Calculated properties

| Crystal | Space group | Case | Theory | Electron band mass [m_0] |
|---|---|---|---|---|
| NaLiGa2Se4 | C2221, no. 20 | ε_[010] = +0.5%, uniaxial | DFT (PBE) | 0.26 |